MS2 gives the (0001) 4H-Ag surface (No. 194) (thickness t = 16.5 Å) a N(E) within ~0.2 eV of E_F of 0.294 states/eV per atom.
GGA-PBE predicts that the (11-20) surface of MoSiC2 (R3m) (4.7 Å film) has a N(E) within ~0.2 eV of E_F of 0.476 states/eV per atom.
AM05 predicts that Fe₂CoPd (No. 123) has a N(E) within ~0.2 eV of E_F of 0.754 states/eV per atom, an average electron speed at the Fermi level of 3.257 10⁵ m/s, a spin polarisation in the vicinity of the Fermi level of -60.85 % and a maximum local spin moment of 2.862 μ_B.
GGA-PBEsol gives the (10-10) Nb₂C surface (No. 164) (thickness t = 10.8 Å) a N(E) within ~0.2 eV of E_F of 0.688 states/eV per atom.
r²SCAN gives VOTe (No. 65) a N(E) within ~0.2 eV of E_F of 0.515 states/eV per atom, a spin polarisation in the vicinity of the Fermi level of 58.28 % and a maximum local spin moment of 1.565 μ_B.
DFT-LDA predicts that WMo2CrN4 (P-3m1) has a N(E) within ~0.2 eV of E_F of 0.470 states/eV per atom, an arithmetic mean of the Voigt and Reuss shear moduli of 241.5 GPa, a Young's modulus (Voigt–Reuss–Hill average) of 604.7 GPa, a stiffness matrix element C11 of 688.3 GPa, a stiffness matrix element C12 of 239.5 GPa and a stiffness matrix element C13 of 242.1 GPa.
BLYP gives Pt₃Au₂Ag (No. 38) a N(E) within ~0.2 eV of E_F of 0.446 states/eV per atom.
GGA-PBEsol gives the (010) orthorhombic CoTe₂ surface (thickness t = 12.6 Å) a N(E) within ~0.2 eV of E_F of 0.545 states/eV per atom.
GGA-PBE gives the (110) CsCl-type IrAl surface (thickness t = 10.5 Å) a N(E) within ~0.2 eV of E_F of 0.344 states/eV per atom.
GGA-PBE predicts that the (110) rock salt InN surface (thickness t = 8.3 Å) has a N(E) within ~0.2 eV of E_F of 0.263 states/eV per atom.
GGA-PBE gives the (101) Zr₂Al surface (No. 140) (thickness t = 16.9 Å) a N(E) within ~0.2 eV of E_F of 1.143 states/eV per atom.
GGA-PBEsol predicts that the (110) surface of LiFe2ZnAs2 (Pmma) (7.7 Å film) (remark: doubtful) has a N(E) within ~0.2 eV of E_F of 0.774 states/eV per atom.